| Crystal | Space group | Theory | Remark | Formation energy from the elements [eV/atom] | experimental value |
|---|---|---|---|---|---|
| K1 Nb1 O6 Sb1 Sr1 | F-43m, cubic | MACE-MPA-0 (machine-learned potential) | - | -2.33 | - |
| KCaZrNbO6 | F-43m | RPBE | doubtful: it includes the strain energy of another functional's geometry | -2.68 | - |
| P1 S4 Y1 | I-4, tetragonal | PET-OMAD-S (machine-learned potential) | - | -0.94 | - |
| ordered RuGe0.25Si0.75 | R3, rhombohedral | DFT (LDA) | - | -0.57 | - |
| S2 Se2 Sn1 Ti1 | Cm, monoclinic | PET-OMat-S (machine-learned potential) | - | -0.73 | - |
| ordered Sn0.25Ge0.25Si0.5O2 | P3m1, trigonal | DFT-PBE | doubtful: it includes the strain energy of another functional's geometry | -1.84 | - |
| MnPdPtNi9 | P4mm | DFT-PBEsol | - | -0.04 | - |
| ordered Hf0.5Zr0.5O2 | P4/mmm, tetragonal | DFT-PBEsol | - | -3.57 | - |
| B2 Ga1 N2 P1 | P3m1, trigonal | PET-OMAD-S (machine-learned potential) | - | -0.38 | - |
| nevskite (BiSe) | P-3m1, trigonal | vdW-DF-C09 | - | -0.35 | formation enthalpy = -44 kJ/mol (298.15 K, solution calorimetry) |
| ordered Hf0.5Zr0.5GeO4 | I-4m2, tetragonal | WC | doubtful: it includes the strain energy of another functional's geometry | -2.63 | - |
| O6 Sn1 Sr2 Ti1 | Fm-3m, cubic | DFT (r2SCAN) | doubtful: it includes the strain energy of another functional's geometry | -3.00 | - |
| Ni1 Si4 W1 | C2/m, monoclinic | DFT-PBEsol | doubtful: it includes the strain energy of another functional's geometry | -0.25 | - |
| Cd3 S5 Se1 Zn3 | Pmm2, orthorhombic | PET-MAD-S 1.6 (machine-learned potential) | - | -0.68 | - |
| Ba3 Mo2 O7 | I4/mmm, tetragonal | DFT-PBE | doubtful: it includes the strain energy of another functional's geometry | -2.39 | - |
| Bi1 Ga1 O3 | I4/mcm, tetragonal | DFT (r2SCAN) | - | -1.57 | - |